Calculated properties

Q: What does HSE06 give for the N_O defect in zincite (ZnO) (charge +1, spin 1, about C1 symmetry, nucleus: Zn with 3 O at 1.93 to 1.96 Å and 1 N at 2.01 Å, 2.01 Å from the atom with the most spin, mean of 2 alike) (remark: this charge is never the stable one; the isotropic part lacks core polarization)?
A: The isotropic part of the zinc-67 hyperfine coupling is -18.1 MHz and the ⁶⁷Zn anisotropic hyperfine constant b (A∥ = a + 2b) is 2.37 MHz.